Crystal  System  Method  Remark  Bader atomic charge q(F) in the core-hole final state, hole charge counted [e]  Screening electrons gained by the adsorbate with the core hole (Bader count, which overstates charge transfer)
aminated m-HfO2(001) (3.8 μ-NH2 nm⁻², 3.8 μ-OH nm⁻²)  F atom (in C4F5; bonded to C; F-C 1.36 Å) of reacted hexafluorobutadiene (split into C4F5 (on O) and F (on Hf)), at a coverage of 0.95/nm²  r²SCAN on r²SCAN+rVV10 geometries  the surface is metastable, as it has a lower form; other products may be lower; less sure, as electrons probably drifted into a level that the hole pulls down  0.06  0.11